| formula | symmetry | case | measured | method | result |
|---|---|---|---|---|---|
| CaS (calcium sulfide) | Fm-3m | using the SrS cell parameters | unstrained CaS (Fm-3m): band gap = 4.4 eV (indirect) | DFT-PBEsol | computed Eg 2.50 eV |
| Ca2CuO3 | Immm | - | - | DFT-PBE | electronic DOS in a window of about ±0.2 eV centered on the Fermi energy 0.122 states/eV per atom |